## Cl2HfO6P2 (P-3m1)
r²SCAN+rVV10 shifted to the HSE06 gap results
refractive index at 589 nm (across c): 1.72
refractive index at 589 nm (along c): 1.77

## cubic F6MnZr (Fm-3m)
r²SCAN+U results
nearest neighbours (Zr–F): 2.01 Å
nearest neighbours (Mn–F): 2.11 Å

## In5RuSc (P4/mmm)
r²SCAN results
states at the Fermi level per eV per atom of its element (Sc 3d): 0.61
states at the Fermi level per eV per atom of its element (Ru 4d): 0.87
states at the Fermi level per eV per atom of its element (In 5s): 0.042
states at the Fermi level per eV per atom of its element (In 5p): 0.23

## AtBiTe (P3m1)
r²SCAN+rVV10 results
electron mass (in the ab plane): 0.25 m_e
electron mass (along c): 0.64 m_e

## Cl6LiNiRb2 (P-3m1)
r²SCAN+U+rVV10 results
sunlight absorbed by an opaque piece: 84 %
daylight through a 10 nm film: 97 %
width of hyperbolic range: 0.17 eV
mean interband ε2 from 800 to 2500 nm: 2.5

## CeCr2K3O8 (Cm)
r²SCAN+U results
energy above hull: 102 meV/atom
density: 3.53 g/cm³

## Sc9YZr2 (P4/mmm)
r²SCAN results
shear modulus: 31.7 GPa
Young's modulus: 80.2 GPa
Poisson ratio: 0.26
density: 3.68 g/cm³
hydrostatic bulk modulus: 56.5 GPa
universal anisotropy index: 0.80

## CsNiS (C2/m)
r²SCAN+rVV10 results
interband ε2 (0.5 eV): 2.3
interband ε2 (0.75 eV): 6.6
interband ε2 (1 eV): 2.2
interband ε2 (1.25 eV): 1.1
interband ε2 (1.5 eV): 1.4
interband ε2 (2 eV): 0.92

## BiNiZn (P2_1/m)
r²SCAN results
resistivity times mean free path along worst axis: 24.6 ×10⁻¹⁶ Ω m²

## Nb3S6Sn (P6_3/mcm)
r²SCAN results
mean interband ε2 from 800 to 2500 nm: 2.4

## Rh3Sn2Y (P6mm)
r²SCAN results
shear modulus: 69.5 GPa
Young's modulus: 178 GPa
Poisson ratio: 0.28
density: 8.95 g/cm³
hydrostatic bulk modulus: 133 GPa
universal anisotropy index: 0.07

## Mg2ScZn9 (R-3m)
r²SCAN results
plasma frequency: 4.52 eV
rms Fermi velocity: 5.87 ×10⁵ m/s
resistivity times mean free path: 15.4 ×10⁻¹⁶ Ω m²
lowest plasma frequency: 4.44 eV
highest plasma frequency: 4.56 eV
resistivity times mean free path along best axis: 14.6 ×10⁻¹⁶ Ω m²